Calculated properties

Crystal  Case  Theory  Remark  Result
the gas-phase abstraction Ni(tmeda)Cl2 + Cl → Ni(CH3N(CH3)CH2CHN(CH3)CH3)Cl2 + HCl  tmeda: tetramethylethylenediamine  ωB97X-D3(BJ)  -  Cl-H distance (new bond in the second product) 1.28 Å; Cl-H Mayer bond order (new bond in the second product) 0.99; Hirshfeld charge on the Cl in the second product -0.13 e
the gas-phase oxidative addition Pt(CH2CHCH2)2 + HCl → PtH(CH2CHCH2)2Cl  -  ωB97X-D3(BJ)  a species has a lower, rearranged form  Cl-H distance (broken bond, in the product) 2.77 Å; Cl-H Mayer bond order (broken bond, in the product) 0.00; Pt-Cl distance (new bond in the product) 2.37 Å; Pt-Cl Mayer bond order (new bond in the product) 0.73; Pt-H distance (new bond in the product) 1.56 Å; Pt-H Mayer bond order (new bond in the product) 0.82